{"formula": "Cl-terminated Ge(100)-(2×1), one Cl per dimer atom", "case": "etch step (*Ge)GeCl3 + Br(g) → *Ge• + GeBrCl3(g) (Br• breaking the last Ge-Ge back bond; once the site has reacted with 2 Cl2), surface unit cell of 1.28 nm²", "xc": "transition-state theory on rev-vdW-DF2//r2SCAN+rVV10", "remark": "r2SCAN+rVV10 missed its lab check on barriers; includes the strain of a crowded layer; semilocal DFT tends to lower or remove radicals' barriers", "log10 k (k in s⁻¹) at 25 °C, starting from the adsorbed state": 7.5, "log10 k (k in s⁻¹) at 250 °C, starting from the adsorbed state": 9.6, "log10 k (k in s⁻¹) at 600 °C, starting from the adsorbed state": 10.8}
{"formula": "(101) surface of α-cristobalite SiO2 with 4.9 Q³ silanols per nm²", "case": "reaction O-AlMe(OH)* + H2O → O-Al(OH)2* + CH4 (co-reactant's ligand exchange; following O-H* + AlMe3 → O-AlMe2* + CH4 and then O-AlMe2* + H2O → O-AlMe(OH)* + CH4; the grafted Al is bonded to one O and one OH of the surface), 1.63 nm² surface cell", "xc": "transition-state theory on rev-vdW-DF2//r2SCAN+rVV10", "remark": "r2SCAN+rVV10 missed its lab check on barriers", "log10 k for the surface reaction of the adsorbed reactant (k in s⁻¹, 400 °C)": 4.0}